LDA run on Be-doped polar orthorhombic ZrO2 (Pca2₁) with Be on 3.12% of cation sites and charge-compensating vacancies on 1.56% of O sites, stress-free, one quasi-random Zr31BeO63 cell, single domain, axis 1 the long one and 3 along the polarization as counted from fluorite (remark: not checked against measurements; uncertain, as one strain is very soft) finished: d33 piezoelectric coefficient = -9.8 pm/V, d31 piezoelectric coefficient = 4.9 pm/V, d32 piezoelectric coefficient = -6.6 pm/V, d15 piezoelectric coefficient = 6.0 pm/V, d24 piezoelectric coefficient = 12.9 pm/V
HSE06 on r2SCAN geometries run on non-crystalline Ga-Zn oxide of metal composition Ga:Zn = 1:2, Zn atom (bonded to 4 O; 2.51 Å from the defect) at interstitial H (charge -1; as a hydroxyl; nearest metals Zn at 2.4 Å, Ga at 2.5 Å, Zn at 2.5 Å, Zn at 2.5 Å and Ga at 3.0 Å) (remark: such values missed their lab check; a learned potential made the glass; metals trap two of the electrons, and in HSE06 such forms are almost never as stable as charge +1) finished: nuclear quadrupole coupling constant C_Q of ⁶⁷Zn = -16.2 MHz
RPBE//rev-vdW-DF2 run on the reaction CHCHCHCCHO* → CHCHCHCCO* + H* on Cu(111) (remark: not checked against measurements) finished: reaction energy at infinite separation of the adsorbed species = 0.48 eV
transition-state theory on optB88-vdW//r2SCAN+rVV10 (no better than guessing on published processes) run on clean TiN(100) vs. a-Al2O3 with 7.2 OH/nm², initial uptake of bis(tert-butylimido)bis(dimethylamido)molybdenum after the inhibitor pyridine (100 Pa; a layer with a one-molecule gap in each cell wherever it stays), precursor at 10 Pa (remark: r2SCAN+rVV10 missed its lab check on sticking probabilities; first steps on ideal surfaces, not a film's selectivity; one patch of a glass that a learned potential made; the limits are for a further step that takes 1 s or no time; the slab has a lower form; this approach missed its lab check on selectivity; uptake on TiN(100) is rough) finished: lower-bound log₁₀ uptake-rate ratio, TiN(100)/Al2O3, at 150 °C = -25.8, lower-bound log₁₀ uptake-rate ratio, TiN(100)/Al2O3, at 250 °C = -25.3, lower-bound log₁₀ uptake-rate ratio, TiN(100)/Al2O3, at 350 °C = -24.7, log10 of the TiN(100)/Al2O3 uptake rate ratio, upper limit, at 150 °C = -15.7, log10 of the TiN(100)/Al2O3 uptake rate ratio, upper limit, at 250 °C = -14.9, log10 of the TiN(100)/Al2O3 uptake rate ratio, upper limit, at 350 °C = -14.1
r2SCAN+rVV10 run on amorphous SiO2 with 4.1 OH per nm², H2 adsorbed on a full inhibitor layer of (diethylamino)trimethylsilane (bound by SiMe3(NEt2) + H* → SiC3H9* + C4H11N; 2.8 per nm²), 1.45 nm² cell (remark: this method missed its lab check on layers' densities and losses; one patch of a glass that a learned potential made; the slab has a lower form) finished: adsorption energy of the intact molecule, negative when bound = -0.02 eV
transition-state theory on r2SCAN+rVV10 run on amorphous Al2O3 with 7.2 OH per nm², reaction MoOF4 → MoOF3* + F* at a full inhibitor layer of acetylacetone (enol) (bound by Hacac + OH* → C5H7O2* + H2O; 3.6 per nm²), less one molecule per cell,, 1.11 nm² cell, gas at 10 Pa (remark: not checked against measurements; from a constrained structure, not a true saddle; in the adsorbed product the ligand only bridges to the surface; one patch of a glass that a learned potential made; the product can fall back, so it assumes a further step that takes 1 s; the slab has a lower form; the true top may be higher; with estimated vibrations) finished: lg(r_net / s⁻¹) per site, competing pathways excluded, T = 250 °C = 1.5, lg(r_net / s⁻¹) per site, competing pathways excluded, T = 400 °C = -1.9, lg(r_net / s⁻¹) per site, competing pathways excluded, T = 550 °C = -4.2
r2SCAN run on heavily fluorine-doped β-Ga2O3 (C2/m) with dopants occupying 2.78% of the oxygen sites (1.6×10²¹ atoms/cm³), periodic array of neutral dopants, site beside 3 Ga (1 of them tetrahedral), at the undoped r2SCAN lattice, site symmetry m, no spin-orbit coupling (remark: not checked against measurements; another form is close in energy, and other methods may prefer it) finished: ε_F − ε_c for the undoped host with a jellium background at matched electron concentration = 1.364 eV
LDA run on HfO2 in the polar orthorhombic Pca2_1 structure with La replacing 6.25% and Sc replacing 6.25% of the cations, charge-balanced by vacancies on 3.12% of the O sites, stress-free, one quasi-random Hf28La2Sc2O62 cell, uniform polarization reversal through the tetragonal structure (remark: not checked against measurements; the tetragonal structure is no minimum here, so the path may pass by others) finished: ferroelectric switching barrier = 62.4 meV per formula unit, ΔE(reversed − initial), same dopant site occupancy = 40.0 meV per formula unit, half the switched polarization along c = 46.9 μC/cm²
scalar-relativistic r2SCAN run on an isolated pair of neutral W and Hg atoms, lowest electronic state found, spin-unrestricted finished: excess of α over β electrons at an interatomic distance of 1.1 Å = 4, excess of α over β electrons at an interatomic distance of 1.2 Å = 4, excess of α over β electrons at an interatomic distance of 1.3 Å = 4, excess of α over β electrons at an interatomic distance of 1.4 Å = 4, excess of α over β electrons at an interatomic distance of 1.5 Å = 4, excess of α over β electrons at an interatomic distance of 1.6 Å = 4
LC-ωPBE-D3(BJ)/SMD//B3LYP-D4 with no outer waters and a literature proton hydration energy run on aqueous half-reaction [SnF2(H2O)4]²⁺ + 2 e⁻ ⇌ [SnF2(H2O)] + 3 H2O (remark: the same calculation in ωB97M-V/SMD missed its lab check; the method's mean absolute error on like measurements is 0.44 V) finished: standard reduction potential E° versus the standard hydrogen electrode = 0.68 V
r2SCAN+rVV10 run on amorphous TiO2 with 4.1 OH per nm², reaction [C6H6N]* + MoO2Cl2 → Cl* + [C6H6N]MoO2Cl at a full inhibitor layer of aniline (bound by aniline + OH* → C6H6N* + H2O; 2.7 per nm²), 1.46 nm² cell (remark: not checked against measurements; an unconfirmed saddle; one patch of a glass that a learned potential made) finished: transition-state energy referenced to the reactants at infinite separation = -0.61 eV, E_a from the adsorbed state = 0.86 eV
r2SCAN run on polar orthorhombic (Pca21) Hf0.5Zr0.5O2 with Ti on 6.25% of the cation sites, (001) film at -3% biaxial strain, one quasi-random Hf15Zr15Ti2O64 cell, uniform polarization reversal with the polar and spacer layers swapping roles (remark: the same calculation in r2SCAN+rVV10 missed its lab check; real films switch at far lower fields) finished: ideal coercive field from the steepest point of the switching energy profile, forward = 16.4 MV/cm, intrinsic coercive field from the maximum slope of the switching path, backward = 16.6 MV/cm
optB88-vdW//rev-vdW-DF2 run on the reaction AlI3* → AlI2* + I* on Al-terminated γ-TiAl(110) (remark: the same calculation in rev-vdW-DF2 missed its lab check; it probably has a faster way to split; no saddle was found on the path; a reactant or product has no intact minimum) finished: maximum energy along the proposed reaction path, relative to the gas-phase reactant = -2.27 eV
ωB97M-V//ωB97X-D3(BJ) run on gaseous SnH3Ph, name: trihydrido(phenyl)tin finished: C 2p contribution to the orbital from which the electron is removed in vertical ionisation = 94 %, root-mean-square radius of the orbital emptied on vertical ionisation = 2.0 Å
LAK with a full core hole on r2SCAN geometries run on underdense amorphous InGaZnO4 of density 5.24 g/cm³, mean spectrum of 8 random O atoms, defect-free, quenched sample 3, 1 eV broadening, energy scale calibrated to ZnO's measured peak (remark: not checked against measurements; a learned potential made the glass) finished: O K-edge XAS peak cross-section (1st of 2 peaks) = 0.88 Mb, oxygen K-edge photoabsorption cross section at peak 2 of 2 = 0.87 Mb
RPBE run on Cu solute at the (21-31) twin boundary in hexagonal close-packed Ru, one solute atom per 0.93 nm² (remark: only its sign in r2SCAN was checked against measurements) finished: Rice-Wang change in cleavage work per impurity atom (negative when embrittling), impurity left in place on cleavage = -0.81 eV
ωB97M-V/SMD//B3LYP-D4 with 12 explicit outer waters run on loss of H⁺ and H2O from [MoO(OH)2(H2O)3]⁺ to give [MoO(OH)3(H2O)] in water (remark: this method missed its lab check; the method's mean absolute error on like measurements is 1.6 log units) finished: pK_a at 25 °C = 2.9, standard Gibbs free energy change for the reaction at 25 °C = 16.4 kJ/mol
r2SCAN run on rhombohedral NbLiO3 [R3c, rhombohedral], LiNbO3-type structure, in tension along [10-10], other stresses relaxed finished: volume change at 1% tensile strain = 0.5 %, volume change at 2.5% tensile strain = 1.4 %, volume change at 5% tensile strain = 3.0 %, volume change at 7.5% tensile strain = 4.7 %, volume change at 8.8% tensile strain = 5.7 %, volume change at 10% tensile strain = 7.1 %
rev-vdW-DF2//r2SCAN+rVV10 run on HfCl4 adsorbed on bare 4H-SiC(11-20), coverage 0.93 per nm², intact (remark: the same calculation in r2SCAN+rVV10 missed its lab check) finished: E_slab+ads − E_slab − E_ads,free = -2.76 eV
RPBE on r2SCAN+rVV10 geometries run on one Sb atom on an ideal, vacancy-free hexagonal bilayer SiO2 film (free-standing) (remark: not checked against measurements; the top is a crossing of two electronic states; assumes that the spin changes freely) finished: activation energy for penetration of the sheet from the site where it lands = 3.49 eV
ωB97M-V/SMD//B3LYP-D4 run on the aqueous cleavage of the Ge-O bond of Ge(OH)F2-OGe(OH)3 (a cluster model of GeO2) by HCl, 3 further explicit waters, etchant at 1 mol/L, its parts already together, associative path (remark: this method missed its lab check) finished: electronic energy ΔE of the third reaction intermediate (adduct) measured from the separated reactants = -80.0 kJ/mol, electronic energy of TS4 (Ge–O bond cleavage) relative to the separated reactants = -61.2 kJ/mol, electronic energy ΔE of the product complex referenced to the free reactants = -78.6 kJ/mol
r2SCAN ΔSCF on r2SCAN+rVV10 geometries run on clean (110) surface of molybdenum, O atom (bonded to C, and to 2 Mo of the surface; one of 2 alike) of intact adsorbed CO2, coverage 0.89 per nm² (remark: at best metastable, as a reacted form is lower) finished: O 1s core-electron binding energy (CEBE) from E_F on a scale anchored to one measured line = 531.00 eV
rev-vdW-DF2 run on the reaction Mo(NH2)(HI)* → Mo(NH2)* + HI* on Mo/N-terminated β-Mo2N(001) (remark: this method puts whole depositions too far uphill) finished: reaction energy at infinite separation of the adsorbed species = 0.16 eV
LAK on r2SCAN geometries run on amorphous In-Ga-Zn-O (In:Ga:Zn = 10:1:1), In atom (bonded to 5 O; to 6 O without the defect; 2.31 Å from the defect) at an O vacancy (charge 0; the missing O was bonded to 3 In; nearest metals In at 1.9 Å, In at 2.0 Å, In at 2.3 Å, In at 3.5 Å and In at 3.8 Å) (remark: such values missed their lab check, which had only other elements; a learned potential made the glass; it may ionize in a larger cell) finished: nuclear quadrupole interaction constant C_Q(¹¹⁵In) = 163 MHz
transition-state theory on r2SCAN+rVV10 with PBEsol's prefactor run on a single Co adatom on Ti(0001) (remark: this method missed its lab check on barriers; functionals disagree on its spin; only a scale, as the barrier is under 3 kT) finished: single-path hopping rate in the most favorable direction at 250 °C = 1.8e+11 s⁻¹, single-path hopping rate in the most favorable direction at 400 °C = 3.4e+11 s⁻¹
r2SCAN+rVV10 run on a shorted capacitor of polar (Pca21) Hf0.5Zr0.5O2 (001) between Mo(110) electrodes, 8 cation planes thick, ordered alloy, bcc Mo strained to fit the film, abrupt single-domain model, polarization counted from cubic fluorite, with Ta in place of all the outermost cations and 1/2 O added for each outermost cation at its top interface, polarized away from the top interface, planes counted from the interface that the polarization points away from (remark: not checked against measurements) finished: out-of-plane polar cation–anion displacement in cation layer 7 = 0.27 Å
transition-state theory on HSE06-D3(BJ)//r2SCAN+rVV10 run on clean GaN(10-10), reaction Sc (adatom) + Ga (top layer) → Sc (top layer) + Ga (adatom) (an adatom's exchange into the top layer), 1.32 nm² cell (remark: not checked against measurements) finished: common logarithm of the reaction rate constant over the barrier (s⁻¹) at T = 700 °C = 10.7, common logarithm of the reaction rate constant over the barrier (s⁻¹) at T = 900 °C = 11.1, common logarithm of the reaction rate constant over the barrier (s⁻¹) at T = 1100 °C = 11.3
HSE06 run on Pb-doped tetragonal (P42/nmc) HfO2 with Pb on 6.25% of cation sites and compensating vacancies on 3.12% of O sites, stress-free, one quasi-random Hf30Pb2O62 cell (remark: not checked against measurements; the tetragonal cell is distorted, and is tetragonal only on average) finished: one third of the trace of the optical dielectric tensor = 4.49
HSE06-D3//r2SCAN+rVV10 run on ZrCl4 on the monoclinic HfO2(-111) facet, hydroxylated with 2.3 terminal and 2.3 bridging OH per nm² and carrying 2.3 H2O per nm², coverage 0.76 per nm², intact (remark: not checked against measurements; a bond of the surface opens) finished: E_slab+ads − E_slab − E_ads,free = -2.97 eV
harmonic transition-state theory on optB88-vdW//rev-vdW-DF2 run on the reaction RhCl3* → RhCl2* + Cl* on Rh(111) (remark: the same calculation in rev-vdW-DF2 missed its lab check on barriers; it probably has a faster way to split; the saddle is mainly another motion than the bond's breaking) finished: lg(k_fwd/s⁻¹) at 200 °C = 7.6, lg(k_fwd/s⁻¹) at 300 °C = 8.2, lg(k_fwd/s⁻¹) at 400 °C = 8.7, log10 of the reverse rate coefficient in s⁻¹ per surface site at 300 °C, for unit coverages of the reacting species = 6.7, log10 of the fraction of gas-phase collisions with the surface that lead to reaction at 300 °C = 0.0
ωB97M-V//ωB97X-D3(BJ) run on the gas-phase dissociation Ru(NH2)3⁻ → Ru(NH2)2 + NH2⁻ (remark: not checked against measurements; a ground state's spin is unsure) finished: energy change on dissociation at 0 K = 3.24 eV
ωB97M(2)//PBE0-D3(BJ) run on gas-phase reaction GaCp3 + H2O → GaCp2(OH) + CpH (remark: not checked against measurements; the barrier from the reactants' complex may be much higher) finished: single-step enthalpy barrier at 298 K from separated reactants = 12.6 kJ/mol